B2 RuAl, (110) in-plane biaxial strain of +1%, no out-of-plane cell relaxation by r2SCAN meta-GGA -> average nearest-neighbor distance ⟨d_NN⟩ 2.591 angstrom, shortest bond length from Al to its first coordination sphere 2.591 angstrom, largest Al–ligand distance in the first coordination shell 2.608 angstrom
Al1 Bi1 O3 in R3c, using the InAlO3 cell parameters by HSE06 hybrid DFT -> calculated minimum direct band gap 3.886 eV
La4Pt2Cu5Ag in Fmm2 by GGA-PBEsol -> volume per atom 20.9 A^3/atom
Al1 Br4 Cu1 in I-4 by RPA@r2SCAN (remark: doubtful: it includes the strain energy of another functional's geometry) -> formation energy -1.17 eV per atom